Computed values

Ti6C2N [P4_2/mnm, tetragonal] | optB86b-vdW | density of states within about 0.4 eV of the Fermi level: 0.646 states/eV per atom
Cu3AsS4 [I-42m], Co substituting for Cu (site 1 of 2), 1 in 15 | PBEsol | density of states within about 0.4 eV of the Fermi level: 0.366 states/eV per atom
La2Pt3HfGe4 [P-4m2], Al substituting for Pt (4-fold site), 8.33% Al | r2SCAN+SOC | density of states within about 0.4 eV of the Fermi level: 0.343 states/eV per atom
Mg2AgGeTe4 [I-42m], neutral Mg interstitial, 32-atom cell | LDA | density of states within about 0.4 eV of the Fermi level: 0.170 states/eV per atom
GeSi4C [Imm2] | r2SCAN | density of states within about 0.4 eV of the Fermi level: 0.030 states/eV per atom
Cu3Pd2Ba [P6/mmm, hexagonal], neutral missing copper atom, 36 atoms/cell | r2SCAN | density of states within about 0.4 eV of the Fermi level: 0.294 states/eV per atom
1T-vanadium disulfide | LDA | density of states within about 0.4 eV of the Fermi level: 0.582 states/eV per atom | largest spin moment on one atom: 0.000 μB
Mo6Nb2CN7 [P3m1, trigonal] | mBEEF | density of states within about 0.4 eV of the Fermi level: 0.312 states/eV per atom
AlCo2Si2 [P-3m1, trigonal], molybdenum substitutional on cobalt, doped with 16.7% molybdenum | PBEsol | density of states within about 0.4 eV of the Fermi level: 0.523 states/eV per atom
InPd2SrSi [P4/nmm, tetragonal], neutral native palladium interstitial, 30 atoms/cell | HISS | density of states within about 0.4 eV of the Fermi level: 0.394 states/eV per atom
Ga2CuAu4 [Pbam, orthorhombic] | r2SCAN | density of states within about 0.4 eV of the Fermi level: 0.285 states/eV per atom
full-Heusler AlCo2Mn, tin substitutional on manganese, 1/8 substitution | BEEF-vdW | density of states within about 0.4 eV of the Fermi level: 0.687 states/eV per atom | spin polarisation near the Fermi level: 49.06 % | net spin moment of the cell: 29.33 μB | largest spin moment on one atom: 2.848 μB
AgCu4Bi [F-43m], Pt substituting for Ag, 1 in 4 | rev-vdW-DF2 (remark: doubtful) | density of states within about 0.4 eV of the Fermi level: 0.304 states/eV per atom
AuNiY [P2_1/c, monoclinic] | PBEsol | density of states within about 0.4 eV of the Fermi level: 0.656 states/eV per atom
Ir5Rh3 [Cmmm], neutral Ir vacancy (site 3 of 3), 32-atom cell | PBEsol | density of states within about 0.4 eV of the Fermi level: 1.073 states/eV per atom
Ti3N [P6_322, hexagonal], neutral argon in an interstitial position, 24 atoms/cell | PBEsol (remark: doubtful: the average over energy may be far from the value at the Fermi level itself, and can even change the other way) | density of states within about 0.4 eV of the Fermi level: 0.718 states/eV per atom